Simulation summary

Hf2PdPtSn2 (Pm) | r2SCAN meta-GGA | non-SOC r2SCAN band gap: 0.65 eV
MgZrPt6 (P4/mmm) | r2SCAN meta-GGA | heat of formation: -0.9 eV/atom
Ba3SrCa2 (P4/mmm) | r2SCAN meta-GGA | Ba–Ca nearest-neighbor distance: 4.14 Å | Ba–Sr nearest-neighbor distance: 4.28 Å
RbIO2F2 (Pca21) | r2SCAN meta-GGA | magnitude of the I quadrupole coupling constant: 1131 MHz | position of the highest-frequency peak in the iodine NQR spectrum: 304 MHz
CaUGe2O7 (C2) | r²SCAN+U | Ge–O nearest-neighbor distance: 1.75 Å | U–O nearest-neighbor distance: 2.24 Å | Ca–O nearest-neighbor distance: 2.32 Å
BiSc5Se4 (Immm) | HSE06 hybrid DFT | computed energy band gap: 0.0 eV
TaMoRhPt (Pmmm) | r2SCAN meta-GGA | heat of formation: -0.5 eV/atom
CdAlSbPo (R3m) | HSE06 hybrid DFT | computed E_g^dir: 0.89 eV | computed E_g^SOC: 0.14 eV | computed smallest same-k valence-to-conduction gap with SOC: 0.14 eV
CaBPO5 (P3121) | r2SCAN meta-GGA | non-SOC r2SCAN band gap: 6.22 eV
La2AuZn2 (C2/m) | r2SCAN meta-GGA | bare conduction-electron plasma energy E_p: 2.53 eV | minimum unscreened ħω_p over polarizations: 2.19 eV | lowest plasmon energy: 12.15 eV | −ε′/ε″ (633 nm): 0.56 | solar absorptance at zero transmittance: 36 % | T_vis of a 10 nm film: 31 %
SnSbS2Br (P2_1/m) | r²SCAN+rVV10 | heat of formation: -0.4 eV/atom
NaAu(IO3)4 (P1) | r2SCAN meta-GGA | energy above the ground-state hull: 7 meV/atom | cohesive energy per atom: 2.85 eV/atom | D_calc: 5.40 g/cc | heat of formation with spin-orbit effects included: -0.423 eV/atom